Within r²SCAN+rVV10, a Mn-for-Zn substitution (Mn_Zn) in Zn₂AlTe₄ in P-42m, tetragonal (site fraction 1/8) is found to have an electronic DOS in a window of about ±0.4 eV centered on the Fermi energy of 0.468 states/eV per atom, a spin polarization P close to the Fermi level of 18.20 %, a total spin magnetic moment of the cell of 2.523 μ_B and a largest single-site spin moment (m_max) of 4.162 μ_B.

A vanadium-for-Ta substitution in TaWMo₃ in I4mm, tetragonal (V doping level: 11.1%) was studied in HSE06, where its electronic DOS in a window of about ±0.4 eV centered on the Fermi energy equals 0.317 states/eV per atom.

Within r2SCAN, a Sb-for-Sn substitution (Sb_Sn) (site 2 of 3) in AuCu₅Sn₆ in P-3m1, trigonal (Sb doping level: 5.56%) is found to have an electronic DOS in a window of about ±0.4 eV centered on the Fermi energy of 0.309 states/eV per atom.

Within PBEsol, MgCu₄In in F-43m, cubic is found to have an electronic DOS in a window of about ±0.4 eV centered on the Fermi energy of 0.393 states/eV per atom.